{"formula": "cubic intermetallic TaNbCo4", "sg": "F-43m", "xc": "DFT-PBEsol", "volume [Å³/atom]": 12.3}
{"formula": "anatase HfO2", "case": "-2% biaxial strain in the (001) plane", "xc": "DFT-PBE", "strain normal to the (001) plane [%]": 2.612}
{"formula": "tetragonal intermetallic ScNbGa2", "sg": "P4/mmm", "xc": "DFT-PBEsol", "volume [Å³/atom]": 16.8}
{"formula": "orthorhombic intermetallic TiTaCo2Al8", "sg": "Imm2", "case": "+3% biaxial strain in the (001) plane", "xc": "PET-OMat-S (machine-learned potential)", "volume [Å³/atom]": 15.2}
{"formula": "cubic V4C3N", "sg": "Pm-3m", "xc": "DFT-PBEsol", "density of states within about 0.2 eV of the Fermi level [states/eV per atom]": 0.580, "shear modulus (Hill average) [GPa]": 218.6, "Young's modulus (Hill average) [GPa]": 538.2, "elastic constant C11 [GPa]": 692.8, "elastic constant C12 [GPa]": 153.8, "elastic constant C44 [GPa]": 190.0}
{"formula": "In2SeS", "case": "sheet, +1% biaxial strain in its plane", "xc": "HSE06@PBE", "computed band gap [eV]": 2.09}
{"formula": "monoclinic C7Sn", "sg": "Cm", "xc": "DFT (LDA)", "computed band gap [eV]": 0.00}
{"formula": "Mg4TiSiO8", "sg": "P3m1", "xc": "DFT-PBEsol", "energy of formation [eV/atom]": -2.88}
{"formula": "monoclinic Hf3TiNb2N6 (hafnium titanium niobium nitride)", "sg": "C2/m", "case": "+3% uniaxial strain along [001]", "xc": "PET-OMat-S (machine-learned potential)", "energy relative to the unstrained cell [meV/atom]": 8.813, "uniaxial stress, positive in tension [GPa]": 8.374}
{"formula": "monoclinic RuCo3Ge2Si2", "sg": "Cm", "xc": "DFT-PBE", "energy of formation [eV/atom]": -0.25}
{"formula": "Ti", "sg": "I4/mmm", "experiment": "Ti (hexagonal): band gap = 0 eV (a metal, no gap)", "xc": "DFT-PBE", "computed band gap [eV]": 0.00}
{"formula": "tetragonal LiMg6MnO8 (lithium magnesium manganese oxide)", "sg": "P4/mmm", "xc": "DFT (LDA)", "density of states within about 0.4 eV of the Fermi level [states/eV per atom]": 0.053, "spin polarisation near the Fermi level [%]": 25.59, "largest spin moment on one atom [μB]": 3.565}